DFT results

[MS1] CaY2Se4 in Imma, (110) surface, 14.5 Å film (remark: doubtful: it includes the strain energy of another functional's geometry): surface energy = 0.37 J/m²
[HISS] scandium digermanide(100) surface in Cmcm, No. 63, 3.9 Å thick film (remark: doubtful: it includes the strain energy of another functional's geometry): surface energy = 1.45 J/m²
[DFT (r2SCAN)] Al₃Ru₂(101) surface in I4/mmm, No. 139, 6.0 Å thick film: surface energy = 2.69 J/m²
[DFT (PBEsol)] GeMn₃(0001) surface in P6₃/mmc, No. 194, 6.2 Å thick film (remark: doubtful): surface energy = 1.92 J/m²